Calculated properties

GGA-PBEsol run on CaCoPdGe₂ (space group I4̄m2, No. 119), (100) surface, 6.1 Å film finished: average nearest-neighbor distance ⟨d_NN⟩ = 2.490 angstrom, separation of the film's two opposite outermost atomic planes = 4.563 angstrom, smallest interatomic separation = 2.280 angstrom
GGA-PBEsol run on TiSnS₂Se₂ (space group Cm, No. 8), neutral selenium monovacancy (site 3 of 3), 36-atom cell finished: mean density of states in a window of roughly ±0.4 eV centred on E_F = 0.351 states/eV per atom